| formula | symmetry | system | theory | remark | result |
|---|---|---|---|---|---|
| SnBiSbTe4 | - | neutral tellurium-on-antimony antisite defect in a sheet, 28 atoms per supercell, pure elements as reference | r²SCAN+D3(BJ)-ATM | doubtful: it includes the strain energy of another functional's geometry | formation enthalpy 1.12 eV |
| monoclinic CoNi2Sn4 | C2/m | - | WC | - | electronic DOS in a window of about ±0.2 eV centered on the Fermi energy 0.573 states/eV per atom |
| monoclinic Si4SeS3 | C2 | - | DFT (LDA) | doubtful: it relaxed to a cell whose proportions differ from the given one's by over 8% | formation energy per atom -0.37 eV/atom |
| cubic TaSn | P213 | - | r²SCAN+SOC | - | formation energy per atom 0.04 eV/atom |
| tetragonal AuSnBi2 | P4/nmm | - | WC | - | electronic DOS in a window of about ±0.4 eV centered on the Fermi energy 0.559 states/eV per atom |
| orthorhombic BaAuGe2(100) surface | Cmcm | 11.8-Å-thick slab | DFT-r2SCAN | - | average nearest-neighbor distance 2.787 Å; film thickness measured between the outermost atomic centers 9.978 Å; minimum distance between any two atoms 2.557 Å |
| orthorhombic Pd2B(001) surface | Pnnm | 7.8-Å-thick slab | MACE-MPA-0 (machine-learned potential) | - | surface energy per unit area 1.78 J/m² |
| Sr4AuN2I | R-3m | Te substituting for I, 1 in 4 | PET-OMat-S (machine-learned potential) | - | substitution energy E_sub 1.23 eV |
| monoclinic FeCo6Pd2 | C2/m | - | DFT-r2SCAN | - | cell volume per atom 12.0 A^3/atom |
| Fe3Ir8 | C2/m | (100) surface, 4.1 Å film | DFT-PBEsol | - | average nearest-neighbor distance 2.477 Å; film thickness measured between the outermost atomic centers 3.310 Å; minimum distance between any two atoms 2.434 Å |
| monoclinic Y2TaNbO8 | Cm | vanadium replacing tantalum, substitution level 1/4 | vdW-DF-C09 | doubtful: it includes the strain energy of another functional's geometry | substitution energy E_sub 2.21 eV |
| monoclinic Cu2CdGeS2Te2 | C2 | silver replacing cadmium, substitution level 1/4 | DFT-HSE06 | - | calculated widest DOS gap near the Fermi level EF 1.087 eV; calculated gap between the highest occupied and lowest unoccupied levels 0.000 eV |